Relaxed structures from a DFT study of these cases:
- the reaction AlCl3* + DME(g) → AlCl3(DME)* (DME = 1,2-dimethoxyethane) at a top Al atom (originally bonded to 3 O) on bare α-Al2O3(0001)
- the reaction AlCl3(DME)* + 3 H* (on O) → Al vacancy holding 3 H + AlCl3(DME)(g) (DME = 1,2-dimethoxyethane) at a top Al atom (originally bonded to 3 O) on bare α-Al2O3(0001)
- the reaction Al* + 3 HCl(g) + DME(g) → Al vacancy holding 3 H + AlCl3(DME)(g) (DME = 1,2-dimethoxyethane) at a top Al atom (originally bonded to 3 O) on bare α-Al2O3(0001)
- the etch reaction 1/2 Al2O3(s) + 3 HCl(g) + DME(g) → AlCl3(DME)(g) + 1.5 H2O(g) (DME = 1,2-dimethoxyethane) of bulk Al2O3 (R-3c)
- a top Al atom (originally bonded to 3 O) carrying 3 Cl (the surface has 3 H on its O atoms) on bare α-Al2O3(0001)
- a top Al atom (originally bonded to 3 O) carrying 3 Cl and 1 DME (the surface has 3 H on its O atoms; DME = 1,2-dimethoxyethane) on bare α-Al2O3(0001)

They can include metastable forms and reference structures, such as a clean host or a free molecule. Learned potentials proposed many of the starting structures, and made any amorphous part.

A slab (Al56C4Cl3H13O86), relaxed in r2SCAN+rVV10 with the first 35 atoms held:
162
Lattice="12.5758 0 0 -6.2879 10.891 0 0 0 27.5" pbc="T T F"
Al 0.001 0 6
Al 8.085 1.556 6
Al 3.594 3.112 6
Al -0.897 4.668 6
Al 7.187 6.224 6
Al 2.696 7.78 6
Al -1.796 9.335 6
O 11.002 0.59 6.137
O 1.299 1.069 6.137
O 3.871 1.453 6.137
O 6.511 2.146 6.137
O 9.383 2.625 6.137
O -0.621 3.009 6.137
O 2.019 3.702 6.137
O 4.892 4.181 6.137
O 7.464 4.565 6.137
O -2.472 5.258 6.137
O 0.401 5.737 6.137
O 2.972 6.121 6.137
O 5.612 6.814 6.137
O -4.091 7.293 6.137
O -1.519 7.677 6.137
O 1.121 8.369 6.137
O 3.994 8.848 6.137
O 6.565 9.233 6.137
O -3.37 9.925 6.137
O -0.498 10.404 6.137
O 2.074 10.789 6.137
Al 5.391 1.038 7.002
Al 0.899 2.594 7.002
Al 8.984 4.149 7.002
Al 4.492 5.705 7.002
Al 0.001 7.261 7.002
Al -4.491 8.817 7.002
Al 3.594 10.373 7.002
Al 2.7 0.514 7.281
Al 10.774 2.078 7.282
Al 6.291 3.632 7.287
Al 1.802 5.19 7.281
Al -2.697 6.742 7.287
Al 5.389 8.294 7.285
Al 0.898 9.856 7.284
O 4.275 0.064 8.277
O 6.798 0.558 8.282
O 9.597 0.929 8.277
O -0.213 1.609 8.285
O 2.297 2.123 8.279
O 5.108 2.486 8.273
O 7.879 3.178 8.275
O 10.401 3.668 8.294
O 0.603 4.046 8.28
O 3.363 4.716 8.295
O 5.884 5.227 8.277
O 8.702 5.605 8.288
O -1.114 6.293 8.278
O 1.398 6.786 8.276
O 4.198 7.156 8.28
O 6.975 7.848 8.28
O -3.086 8.348 8.282
O -0.286 8.712 8.279
O 2.478 9.391 8.285
O 4.994 9.89 8.283
O -4.783 10.284 8.296
Al 8.089 1.566 9.172
Al 3.617 3.094 9.182
Al -0.903 4.694 9.185
Al 7.18 6.222 9.181
Al 2.692 7.768 9.18
Al -1.789 9.345 9.176
Al 6.271 10.875 9.194
Al 0.896 2.597 9.484
Al 5.404 1.04 9.61
Al 8.98 4.154 9.633
Al 4.486 5.703 9.611
Al 0 7.27 9.577
Al -4.483 8.813 9.581
Al 3.583 10.363 9.571
O 8.386 0.101 10.485
O 11.163 0.458 10.481
O 1.112 1.051 10.533
O 3.879 1.67 10.456
O 6.706 2.055 10.456
O 9.201 2.518 10.472
O -0.554 3.18 10.518
O 2.114 3.551 10.538
O 4.682 4.059 10.467
O 7.449 4.78 10.455
O -2.264 5.128 10.482
O 0.215 5.662 10.477
O 2.961 6.333 10.463
O 5.794 6.705 10.457
O 8.309 7.209 10.487
O -1.498 7.883 10.492
O 1.281 8.256 10.498
O 3.807 8.761 10.488
O 6.594 9.455 10.495
O -3.2 9.819 10.482
O -0.681 10.299 10.46
Al 6.27 3.638 11.447
Al 2.738 0.528 11.492
Al 10.746 2.064 11.468
Al 1.807 5.207 11.506
Al -2.694 6.728 11.488
Al 5.395 8.263 11.482
Al 0.892 9.884 11.47
Al 12.571 -0.001 11.809
Al 8.089 1.6 11.756
Al 3.637 3.101 11.796
Al -0.911 4.704 11.786
Al 7.178 6.166 11.768
Al 2.706 7.774 11.764
Al -1.792 9.352 11.758
Al 0.898 2.605 12.093
O 6.962 0.484 12.589
O 9.596 1.147 12.641
O -0.4 1.562 12.587
O 2.454 2.014 12.593
O 7.698 3.151 12.576
O 10.51 3.575 12.593
O 0.62 4.241 12.59
O 3.228 4.651 12.61
O 6.022 5.095 12.611
O 8.72 5.8 12.603
O -1.29 6.216 12.639
O 1.584 6.679 12.648
O 4.22 7.345 12.601
O 6.79 7.714 12.621
O -2.907 8.231 12.622
O -0.275 8.956 12.647
O 2.286 9.306 12.63
O 5.171 9.766 12.635
O -4.754 10.47 12.635
O -2.181 10.878 12.609
O 5.136 2.648 12.661
H 8.928 4.859 12.715
Al 0.008 7.29 12.67
Al -4.494 8.798 12.674
Al 3.595 10.371 12.652
Al 4.495 5.721 13.043
Al 5.405 1 13.069
H 7.416 3.221 13.492
H -1.857 3.277 13.48
H 2.901 1.11 14.48
H 2.148 4.293 14.52
H 1.039 10.632 14.621
O 5.518 0.638 14.948
H 1.384 2.746 14.897
C 2.06 3.51 15.266
O 3.393 2.874 15.41
Cl 4.356 5.904 15.401
C 3.243 1.415 15.475
C 0.354 10.758 15.453
H -0.023 9.789 15.782
C 4.472 0.697 15.93
Cl 6.661 3.329 15.931
H -2.126 10.56 16.149
H 2.469 1.215 16.22
H 7.089 0.419 16.279
H 1.757 3.865 16.252
Al 4.669 3.921 16.25
H 4.895 1.129 16.844
Cl 4.067 3.887 18.269

A slab (Al56C4Cl3H13O86), relaxed in r2SCAN+rVV10 with the first 35 atoms held:
162
Lattice="12.5758 0 0 -6.2879 10.891 0 0 0 27.5" pbc="T T F"
Al 0.001 0 6
Al 8.085 1.556 6
Al 3.594 3.112 6
Al -0.897 4.668 6
Al 7.187 6.224 6
Al 2.696 7.78 6
Al -1.796 9.335 6
O 11.002 0.59 6.137
O 1.299 1.069 6.137
O 3.871 1.453 6.137
O 6.511 2.146 6.137
O 9.383 2.625 6.137
O -0.621 3.009 6.137
O 2.019 3.702 6.137
O 4.892 4.181 6.137
O 7.464 4.565 6.137
O -2.472 5.258 6.137
O 0.401 5.737 6.137
O 2.972 6.121 6.137
O 5.612 6.814 6.137
O -4.091 7.293 6.137
O -1.519 7.677 6.137
O 1.121 8.369 6.137
O 3.994 8.848 6.137
O 6.565 9.233 6.137
O -3.37 9.925 6.137
O -0.498 10.404 6.137
O 2.074 10.789 6.137
Al 5.391 1.038 7.002
Al 0.899 2.594 7.002
Al 8.984 4.149 7.002
Al 4.492 5.705 7.002
Al 0.001 7.261 7.002
Al -4.491 8.817 7.002
Al 3.594 10.373 7.002
Al 2.703 0.517 7.281
Al 10.772 2.078 7.283
Al 6.291 3.63 7.287
Al 1.801 5.191 7.282
Al -2.695 6.74 7.285
Al 5.384 8.295 7.287
Al 0.9 9.855 7.288
O 4.268 0.053 8.287
O 6.795 0.554 8.283
O 9.599 0.925 8.278
O -0.214 1.612 8.279
O 2.296 2.124 8.273
O 5.108 2.481 8.267
O 7.88 3.181 8.277
O 10.399 3.674 8.293
O 0.601 4.048 8.277
O 3.358 4.716 8.289
O 5.885 5.225 8.272
O 8.699 5.616 8.292
O -1.116 6.294 8.276
O 1.397 6.784 8.279
O 4.196 7.154 8.28
O 6.978 7.849 8.279
O -3.087 8.355 8.285
O -0.282 8.713 8.278
O 2.486 9.39 8.288
O 5.005 9.885 8.295
O -4.786 10.284 8.302
Al 12.56 0.001 9.206
Al 8.088 1.559 9.176
Al 3.62 3.094 9.174
Al -0.901 4.698 9.187
Al 7.166 6.217 9.175
Al 2.689 7.767 9.191
Al -1.773 9.335 9.189
Al 0.893 2.602 9.478
Al -4.485 8.821 9.526
Al 5.401 1.039 9.618
Al 8.982 4.149 9.63
Al 4.475 5.703 9.616
Al 0.01 7.27 9.589
Al 3.583 10.351 9.588
O 3.867 1.664 10.445
O 6.71 2.05 10.45
O 4.676 4.065 10.444
O 5.79 6.711 10.445
O 8.38 0.095 10.491
O 11.178 0.445 10.476
O 1.104 1.06 10.524
O 9.212 2.509 10.459
O -0.564 3.18 10.51
O 2.096 3.552 10.538
O 7.47 4.803 10.465
O -2.273 5.136 10.484
O 0.202 5.657 10.48
O 2.952 6.33 10.471
O 8.31 7.253 10.506
O -1.499 7.888 10.478
O 1.289 8.261 10.495
O 3.814 8.743 10.505
O 6.635 9.43 10.541
O -3.24 9.801 10.534
O -0.696 10.295 10.476
Al 2.739 0.547 11.523
Al 10.747 2.049 11.454
Al 6.285 3.642 11.466
Al 1.787 5.208 11.52
Al -2.675 6.74 11.46
Al 5.369 8.241 11.529
Al 0.892 9.877 11.496
Al 12.564 0.003 11.832
Al 8.083 1.587 11.759
Al 3.629 3.117 11.775
Al -0.938 4.696 11.793
Al 7.149 6.187 11.762
Al 2.701 7.758 11.782
Al -1.781 9.355 11.797
Al 0.904 2.613 12.069
Al -4.498 8.819 12.275
O 4.132 0.001 12.645
O 6.953 0.483 12.616
O 9.601 1.136 12.634
O -0.398 1.571 12.584
O 2.458 2.026 12.589
O 5.145 2.681 12.576
O 7.685 3.114 12.61
O 10.495 3.548 12.592
O 0.594 4.237 12.593
O 3.196 4.643 12.606
O 6.016 5.114 12.581
O 8.714 5.765 12.573
O 6.796 7.732 12.604
O -2.924 8.222 12.603
O 2.283 9.29 12.64
O 5.153 9.767 12.646
O -4.749 10.481 12.622
H 8.417 3.747 12.688
O -1.311 6.211 12.659
O 1.566 6.674 12.655
O 4.206 7.302 12.651
O -0.273 8.935 12.661
Al 3.576 10.362 12.733
Al -0.003 7.273 12.774
Al 5.407 1.067 13.073
Al 4.48 5.661 13.084
H -1.833 3.232 13.464
H 8.863 6.057 13.474
H 2.846 0.702 14.488
H 0.96 1.585 14.596
H 7.151 2.351 14.721
H 0.947 3.361 14.732
O 5.387 1.342 14.952
C 1.147 2.429 15.253
Cl 4.786 5.043 15.369
C 3.045 1.006 15.518
C 6.655 1.785 15.51
O 2.587 2.41 15.601
H 7.246 0.913 15.796
C 4.472 0.756 15.9
H -1.685 10.559 15.899
H 2.414 0.436 16.206
H 0.58 2.351 16.18
H 6.445 2.421 16.369
Al 3.212 3.951 16.433
Cl 1.569 5.23 16.691
H 4.721 1.149 16.884
Cl 4.136 3.286 18.216

A slab (Al56C4Cl3H13O86), relaxed in r2SCAN+rVV10 with the first 35 atoms held:
162
Lattice="12.5758 0 0 -6.2879 10.891 0 0 0 27.5" pbc="T T F"
Al 0.001 0 6
Al 8.085 1.556 6
Al 3.594 3.112 6
Al -0.897 4.668 6
Al 7.187 6.224 6
Al 2.696 7.78 6
Al -1.796 9.335 6
O 11.002 0.59 6.137
O 1.299 1.069 6.137
O 3.871 1.453 6.137
O 6.511 2.146 6.137
O 9.383 2.625 6.137
O -0.621 3.009 6.137
O 2.019 3.702 6.137
O 4.892 4.181 6.137
O 7.464 4.565 6.137
O -2.472 5.258 6.137
O 0.401 5.737 6.137
O 2.972 6.121 6.137
O 5.612 6.814 6.137
O -4.091 7.293 6.137
O -1.519 7.677 6.137
O 1.121 8.369 6.137
O 3.994 8.848 6.137
O 6.565 9.233 6.137
O -3.37 9.925 6.137
O -0.498 10.404 6.137
O 2.074 10.789 6.137
Al 5.391 1.038 7.002
Al 0.899 2.594 7.002
Al 8.984 4.149 7.002
Al 4.492 5.705 7.002
Al 0.001 7.261 7.002
Al -4.491 8.817 7.002
Al 3.594 10.373 7.002
Al 2.704 0.518 7.28
Al 10.771 2.078 7.284
Al 6.292 3.63 7.286
Al 1.801 5.191 7.281
Al -2.695 6.74 7.285
Al 5.384 8.294 7.286
Al 0.9 9.856 7.288
O 4.267 0.053 8.287
O 6.795 0.553 8.281
O 9.599 0.923 8.278
O -0.214 1.611 8.281
O 2.294 2.125 8.272
O 5.108 2.48 8.264
O 7.88 3.181 8.276
O 10.399 3.675 8.291
O 0.599 4.049 8.28
O 3.356 4.716 8.286
O 5.885 5.226 8.27
O 8.699 5.619 8.292
O -1.115 6.295 8.277
O 1.396 6.784 8.279
O 4.197 7.154 8.279
O 6.981 7.85 8.279
O -3.083 8.357 8.288
O -0.282 8.712 8.279
O 2.485 9.386 8.293
O 5.005 9.883 8.296
O -4.785 10.285 8.302
Al 12.559 0 9.204
Al 8.087 1.558 9.178
Al 3.622 3.094 9.165
Al -0.905 4.697 9.188
Al 7.164 6.217 9.176
Al 2.692 7.764 9.195
Al -1.769 9.339 9.195
Al 0.891 2.601 9.482
Al -4.482 8.825 9.519
Al 5.4 1.042 9.621
Al 8.98 4.148 9.632
Al 4.477 5.704 9.618
Al 0.01 7.271 9.577
Al 3.583 10.348 9.592
O 3.858 1.666 10.441
O 6.708 2.049 10.447
O 4.676 4.063 10.432
O 5.791 6.713 10.444
O 8.381 0.094 10.491
O 11.183 0.444 10.475
O 1.105 1.066 10.532
O 9.213 2.506 10.455
O -0.569 3.182 10.511
O 2.09 3.55 10.539
O 7.471 4.81 10.462
O -2.274 5.138 10.483
O 0.202 5.666 10.488
O 2.951 6.333 10.466
O 8.314 7.268 10.516
O -1.488 7.883 10.489
O 1.28 8.254 10.507
O 3.815 8.737 10.511
O 6.64 9.43 10.541
O -3.239 9.802 10.542
O -0.697 10.298 10.472
Al 10.747 2.045 11.45
Al 2.747 0.555 11.543
Al 6.283 3.643 11.466
Al 1.79 5.206 11.51
Al -2.676 6.741 11.47
Al 5.366 8.231 11.544
Al 0.895 9.885 11.501
Al 12.563 0 11.824
Al 8.085 1.593 11.767
Al 3.624 3.121 11.756
Al -0.945 4.689 11.797
Al 7.145 6.185 11.766
Al 2.714 7.749 11.792
Al -1.778 9.374 11.81
Al 0.908 2.614 12.083
Al -4.494 8.812 12.223
O 6.957 0.484 12.616
O 9.608 1.135 12.631
O -0.394 1.568 12.592
O 2.463 2.036 12.611
O 5.129 2.685 12.564
O 7.673 3.114 12.599
O 10.482 3.544 12.582
O 0.589 4.236 12.597
O 3.196 4.649 12.578
O 6.016 5.111 12.575
O 8.711 5.769 12.576
Al -0.008 7.284 12.647
O 6.801 7.736 12.603
O -2.922 8.232 12.605
O 2.288 9.284 12.642
O -4.746 10.472 12.61
O 4.151 0.024 12.654
H 8.389 3.757 12.71
O -1.312 6.206 12.661
O 1.564 6.669 12.656
O 4.211 7.278 12.668
O -0.269 8.947 12.654
O 5.152 9.768 12.65
Al 3.573 10.362 12.752
Al 5.43 1.092 13.103
Al 4.49 5.631 13.13
H 10.657 3.223 13.468
H 8.846 6.061 13.479
H 1.176 0.93 14.293
H 1.971 5.434 14.635
H -3.043 10.336 14.776
H -0.087 2.858 14.977
H 0.389 4.928 15.218
C 1.205 1.201 15.344
O 1.855 3.482 15.294
Cl 4.554 4.88 15.347
Cl 5.454 1.654 15.362
C 1.457 4.885 15.413
C 0.751 2.601 15.625
O 2.58 1.139 15.789
Al 3.554 2.818 15.84
C -3.226 10.656 15.802
H 0.617 0.493 15.932
H -3.999 10.051 16.274
H 1.701 5.232 16.417
H -2.321 10.636 16.398
H 0.501 2.763 16.678
Cl 3.553 3.061 17.953

A slab (Al56C4Cl3H13O86), relaxed in r2SCAN+rVV10 with the first 35 atoms held:
162
Lattice="12.5758 0 0 -6.2879 10.891 0 0 0 27.5" pbc="T T F"
Al 0.001 0 6
Al 8.085 1.556 6
Al 3.594 3.112 6
Al -0.897 4.668 6
Al 7.187 6.224 6
Al 2.696 7.78 6
Al -1.796 9.335 6
O 11.002 0.59 6.137
O 1.299 1.069 6.137
O 3.871 1.453 6.137
O 6.511 2.146 6.137
O 9.383 2.625 6.137
O -0.621 3.009 6.137
O 2.019 3.702 6.137
O 4.892 4.181 6.137
O 7.464 4.565 6.137
O -2.472 5.258 6.137
O 0.401 5.737 6.137
O 2.972 6.121 6.137
O 5.612 6.814 6.137
O -4.091 7.293 6.137
O -1.519 7.677 6.137
O 1.121 8.369 6.137
O 3.994 8.848 6.137
O 6.565 9.233 6.137
O -3.37 9.925 6.137
O -0.498 10.404 6.137
O 2.074 10.789 6.137
Al 5.391 1.038 7.002
Al 0.899 2.594 7.002
Al 8.984 4.149 7.002
Al 4.492 5.705 7.002
Al 0.001 7.261 7.002
Al -4.491 8.817 7.002
Al 3.594 10.373 7.002
Al 2.7 0.522 7.284
Al 10.778 2.077 7.284
Al 6.288 3.629 7.286
Al 1.8 5.186 7.284
Al -2.694 6.74 7.281
Al 5.387 8.296 7.283
Al 0.899 9.856 7.284
O 4.269 0.056 8.285
O 6.796 0.556 8.281
O 9.596 0.926 8.28
O -0.218 1.619 8.284
O 2.294 2.119 8.279
O 5.102 2.483 8.274
O 7.872 3.181 8.277
O 10.386 3.674 8.28
O 0.607 4.049 8.284
O 3.372 4.726 8.284
O 5.888 5.226 8.273
O 8.697 5.613 8.287
O -1.112 6.288 8.278
O 1.399 6.785 8.279
O 4.203 7.159 8.278
O 6.978 7.846 8.276
O -3.083 8.346 8.284
O -0.282 8.709 8.275
O 2.483 9.391 8.285
O 5.006 9.892 8.294
O -4.782 10.271 8.29
Al 0.004 0.012 9.191
Al 8.084 1.562 9.171
Al 3.599 3.104 9.179
Al -0.904 4.673 9.174
Al 7.171 6.218 9.165
Al 2.696 7.769 9.18
Al -1.776 9.337 9.181
Al -4.486 8.816 9.532
Al 5.393 1.041 9.613
Al 0.898 2.604 9.57
Al 8.979 4.151 9.618
Al 4.484 5.7 9.608
Al 0.011 7.261 9.57
Al 3.588 10.361 9.574
O 5.794 6.709 10.448
O 8.385 0.096 10.493
O 11.176 0.459 10.485
O 1.103 0.999 10.492
O 3.87 1.67 10.462
O 6.703 2.048 10.457
O 9.201 2.514 10.454
O -0.616 3.217 10.478
O 2.169 3.584 10.498
O 4.706 4.067 10.459
O 7.472 4.8 10.47
O -2.285 5.143 10.471
O 0.212 5.658 10.496
O 2.964 6.337 10.459
O 8.305 7.233 10.494
O -1.49 7.875 10.478
O 1.281 8.253 10.496
O 3.81 8.758 10.491
O 6.623 9.413 10.53
O -3.231 9.79 10.511
O -0.689 10.292 10.458
Al 10.755 2.07 11.425
Al -2.68 6.728 11.436
Al 2.721 0.545 11.5
Al 6.285 3.637 11.458
Al 1.81 5.186 11.484
Al 5.375 8.259 11.504
Al 0.885 9.881 11.49
Al 7.156 6.196 11.739
Al -0.001 0.014 11.795
Al 8.082 1.588 11.752
Al 3.636 3.119 11.77
Al -0.933 4.679 11.762
Al 2.699 7.765 11.762
Al -1.79 9.349 11.777
Al -4.502 8.829 12.347
O 6.951 0.489 12.609
O 9.603 1.153 12.625
O -0.414 1.557 12.624
O 2.504 2.018 12.634
Al 0.924 2.601 12.623
O 5.15 2.679 12.637
O 7.701 3.133 12.605
O 10.493 3.551 12.586
H 8.449 3.755 12.607
O 0.592 4.259 12.631
O 3.204 4.647 12.604
O 6.026 5.116 12.587
O 8.708 5.764 12.588
O -1.317 6.196 12.636
O 1.573 6.667 12.64
Al -0.007 7.267 12.639
O 4.21 7.327 12.615
O 6.796 7.724 12.622
O -2.929 8.207 12.593
O -0.277 8.934 12.637
O 2.286 9.295 12.63
O 5.161 9.777 12.626
O -4.757 10.493 12.61
O -2.168 10.883 12.591
Al 3.581 10.375 12.661
Al 4.483 5.69 13.048
Al 5.388 1.033 13.056
H 8.913 6.144 13.444
H 10.7 3.232 13.466
H 6.9 4.824 14.352
H 8.081 2.77 14.664
H 2.535 6.245 14.771
O 4.498 5.691 14.951
Cl 5.317 0.693 15.402
C 6.775 4.906 15.434
C 3.363 6.456 15.447
H 3.611 7.518 15.414
C 7.903 2.817 15.739
H 6.044 6.857 15.666
C 5.657 5.839 15.793
O 6.632 3.533 15.948
H 7.68 5.293 15.908
H 7.791 1.824 16.163
H 8.677 3.364 16.276
H 3.142 6.117 16.457
Al 5.298 2.47 16.672
Cl 3.413 3.369 16.694
H 5.326 5.708 16.827
Cl 6.073 1.93 18.551

A slab (Al56C4Cl3H13O86), relaxed in r2SCAN+rVV10 with the first 35 atoms held:
162
Lattice="12.5758 0 0 -6.2879 10.891 0 0 0 27.5" pbc="T T F"
Al 0.001 0 6
Al 8.085 1.556 6
Al 3.594 3.112 6
Al -0.897 4.668 6
Al 7.187 6.224 6
Al 2.696 7.78 6
Al -1.796 9.335 6
O 11.002 0.59 6.137
O 1.299 1.069 6.137
O 3.871 1.453 6.137
O 6.511 2.146 6.137
O 9.383 2.625 6.137
O -0.621 3.009 6.137
O 2.019 3.702 6.137
O 4.892 4.181 6.137
O 7.464 4.565 6.137
O -2.472 5.258 6.137
O 0.401 5.737 6.137
O 2.972 6.121 6.137
O 5.612 6.814 6.137
O -4.091 7.293 6.137
O -1.519 7.677 6.137
O 1.121 8.369 6.137
O 3.994 8.848 6.137
O 6.565 9.233 6.137
O -3.37 9.925 6.137
O -0.498 10.404 6.137
O 2.074 10.789 6.137
Al 5.391 1.038 7.002
Al 0.899 2.594 7.002
Al 8.984 4.149 7.002
Al 4.492 5.705 7.002
Al 0.001 7.261 7.002
Al -4.491 8.817 7.002
Al 3.594 10.373 7.002
Al 2.697 0.523 7.286
Al 10.78 2.076 7.283
Al 6.287 3.628 7.284
Al 1.798 5.185 7.289
Al -2.691 6.737 7.278
Al 5.385 8.3 7.28
Al 0.9 9.855 7.285
O 4.26 0.061 8.3
O 6.786 0.561 8.284
O 9.591 0.927 8.275
O -0.219 1.624 8.273
O 2.302 2.111 8.29
O 5.093 2.483 8.289
O 7.868 3.18 8.277
O 10.384 3.675 8.277
O 0.618 4.048 8.285
O 3.386 4.727 8.293
O 5.888 5.219 8.282
O 8.7 5.619 8.273
O -1.105 6.284 8.277
O 1.404 6.784 8.281
O 4.204 7.157 8.277
O 6.975 7.844 8.271
O -3.085 8.346 8.28
O -0.283 8.709 8.272
O 2.479 9.394 8.282
O 5.004 9.89 8.286
O -4.787 10.264 8.277
Al -0.004 0.024 9.172
Al 8.087 1.562 9.166
Al 3.586 3.106 9.189
Al -0.893 4.665 9.18
Al 7.178 6.228 9.155
Al 2.699 7.772 9.178
Al -1.776 9.327 9.176
Al -4.492 8.82 9.515
Al 5.379 1.032 9.621
Al 0.895 2.602 9.619
Al 9.019 4.149 9.603
Al 4.48 5.703 9.606
Al 0.01 7.249 9.574
Al 3.58 10.368 9.581
O 1.103 0.961 10.45
O 7.509 4.829 10.422
O 5.793 6.694 10.445
O 8.346 0.103 10.474
O 11.165 0.462 10.464
O 6.669 2.068 10.466
O 9.176 2.515 10.459
O -0.628 3.228 10.464
O 2.213 3.597 10.481
O 4.721 4.037 10.507
O -2.278 5.16 10.456
O 0.227 5.646 10.499
O 2.969 6.324 10.471
O 8.303 7.245 10.499
O -1.495 7.875 10.467
O 1.276 8.248 10.494
O 3.799 8.753 10.471
O 6.62 9.395 10.525
O -3.258 9.783 10.516
O -0.708 10.283 10.454
O 3.901 1.682 10.553
Al 6.368 3.715 11.282
Al -2.665 6.72 11.441
Al 2.67 0.55 11.514
Al 10.739 2.088 11.471
Al 1.804 5.164 11.492
Al 5.37 8.269 11.488
Al 0.866 9.87 11.476
Al 12.553 0.027 11.754
Al 8.05 1.553 11.755
Al 3.573 3.099 11.803
Al -0.902 4.652 11.768
Al 7.172 6.194 11.753
Al 2.686 7.77 11.755
Al -1.812 9.332 11.766
Al -4.515 8.814 12.253
O 7.599 3.102 12.513
O 6.024 5.053 12.528
O 6.885 0.476 12.589
O 9.561 1.139 12.62
O -0.437 1.541 12.58
O 2.408 2.025 12.629
O -2.042 3.555 12.614
O 0.62 4.22 12.647
O 3.237 4.647 12.64
O 8.723 5.74 12.584
O -1.299 6.187 12.628
O 1.58 6.655 12.646
O 4.204 7.362 12.595
O 6.785 7.715 12.603
O -2.946 8.195 12.58
O -0.295 8.928 12.635
O 2.271 9.305 12.615
O 5.15 9.786 12.609
O -4.794 10.471 12.603
O -2.222 10.857 12.587
H 9.655 3.955 12.679
Al 0.002 7.263 12.68
Al 3.573 10.373 12.737
Al 4.519 5.748 13.001
Al 0.836 2.568 13.054
Al 5.349 0.864 13.233
O 4.946 2.63 13.178
H 7.63 3.394 13.424
H 8.867 6.112 13.458
H 0.99 0.299 14.588
H 2.442 4.326 14.557
Al 5.119 3.221 14.832
O 0.785 2.312 14.934
Cl 4.87 5.568 15.208
C 1.142 0.986 15.419
Cl 5.178 0.764 15.454
C 2.345 4.044 15.61
H 2.193 0.972 15.703
Cl 7.071 3.345 15.728
H 0.249 4.135 15.66
O 3.485 3.161 15.903
C 1.02 3.385 15.853
H 2.441 4.941 16.224
H 0.485 0.751 16.257
H 0.885 2.998 16.865
C 3.722 3.03 17.327
H 4.613 2.423 17.454
H 2.87 2.529 17.783
H 3.869 4.023 17.754
